FeMnSe2 (P-3m1), -1.6% [0001] uniaxial strain by GGA-PBE => unit cell dimension a 3.826 Å, length of lattice vector c 5.210 Å, density ρ 6.755 g/cc, ⟨d_NN⟩ 2.515 Å, shortest center-to-vertex distance in the Mn coordination polyhedron 2.605 Å, d_max from Mn to its first coordination shell 2.652 Å
BiMgSbSe4 (C2/m) by GGA-PBEsol (remark: doubtful: the differences between the cells may be largely numerical noise or rounding) => hole conductivity effective mass (directional harmonic mean) 1.040 mₑ
AlIn4P2As3 (I-4m2) by AM05 => calculated VBM–CBM gap 0.45 eV
HfWN2 (P-6m2), +2.25% shear strain between [0001] and [11-20] by LDA => N(E) within ~0.2 eV of E_F 0.197 states/eV per atom, average Fermi velocity 2.876 10⁵ m/s, strain energy 3.719 meV/atom, shear stress τ 4.918 GPa
ordered InP0.5As0.5 (P-4m2) by PET-OMat-S (machine-learned potential) => softest optical mode frequency at q = 0 (negative if unstable) 59.30 cm⁻¹
ordered Hf0.25Zr0.75O2 (Pm-3m) by RPBE (remark: doubtful: it includes the strain energy of another functional's geometry) => formation energy -3.21 eV atom⁻¹
ScAgO3 (P63cm) by GGA-PBE => mean atomic volume 12.7 Å³/atom
Hf4CN3 (Pm-3m) by GGA-PBEsol => N(E) within ~0.2 eV of E_F 0.269 states/eV per atom
MgTe (magnesium telluride) (P6_3mc), uniaxial strain ∥ [11-20]: +3%, transverse dimensions constant by GGA-PBEsol (remark: without LO-TO splitting) => maximum zone-center phonon frequency (no LO-TO splitting) 267 cm⁻¹
AlZr (P4/mmm), -1.6% [001] uniaxial strain by revTPSS => mean atomic volume 18.8 Å³/atom
Sn5CdO6 (Cm), -0.75% [100] uniaxial strain by LDA => mean atomic volume 16.6 Å³/atom
B4N2AsP (P1) by GGA-PBEsol => mean atomic volume 10.1 Å³/atom